Computed values

[PBEsol] diffusion of the Si self-interstitial along the (101) twin boundary in MnP-type NiSi (remark: not checked against measurements; a path might leave an antisite behind; the defect's lowest form includes an antisite, and might come apart): lowest-direction migration energy relative to bulk = -0.93 eV, migration barrier in the easiest direction minus the bulk's, plus the segregation energy = -3.95 eV
[r²SCAN+rVV10] diffusion of the Si self-interstitial along the coincidence interface of Pnma NiSi(010) with two sheets of graphene, 4:21 surface unit cell match, twist angle 12.6°, graphene strain 2.4% and 1% (remark: the same calculation in r2SCAN missed its lab check; an idealized interface; the defect's lowest form includes an antisite, and might come apart): lowest-direction migration energy relative to bulk = -0.49 eV, migration barrier in the easiest direction minus the bulk's, plus the segregation energy = -3.46 eV
[r2SCAN] diffusion of an interstitial Al atom along the Σ5[001](210) symmetric tilt GB in RuAl (CsCl structure) (remark: not checked against measurements; the defect's lowest form includes an antisite, and might come apart; a path might leave an antisite behind): lowest-direction migration energy relative to bulk = 0.63 eV, migration barrier in the easiest direction minus the bulk's, plus the segregation energy = -2.64 eV
[r²SCAN+rVV10] diffusion of the Ti self-interstitial along the coincidence interface of C54 TiSi2(001) with two sheets of graphene, matched at 1:4 surface cells, rotated by 0.1°, graphene strained by -2.8% and -3.4%, with a the shortest axis and c the longest (remark: the same calculation in r2SCAN missed its lab check; an idealized interface; the defect's lowest form includes an antisite, and might come apart; a path might leave an antisite behind): lowest-direction migration energy relative to bulk = 1.42 eV, migration barrier in the easiest direction minus the bulk's, plus the segregation energy = -2.21 eV
[PBEsol] diffusion of the Ni self-interstitial along the Σ3 (111)[1-10] symmetric tilt grain boundary in fluorite NiSi2 (remark: not checked against measurements; a path might leave an antisite behind): lowest-direction migration energy relative to bulk = -0.92 eV, migration barrier in the easiest direction minus the bulk's, plus the segregation energy = -2.35 eV
[RPBE] diffusion of the Si self-interstitial along the coincidence interface of B20 CoSi(001) with Ti-terminated TiN(111), 6:15 coincidence cell, rotation angle 0°, TiN strained by 1.5% and -2.4% (remark: the same calculation in r2SCAN missed its lab check; an idealized interface; not relaxed in its magnetic state; the defect's lowest form includes an antisite, and might come apart; the interface was relaxed in a higher electronic state): lowest-direction migration energy relative to bulk = 1.11 eV, migration barrier in the easiest direction minus the bulk's, plus the segregation energy = -3.19 eV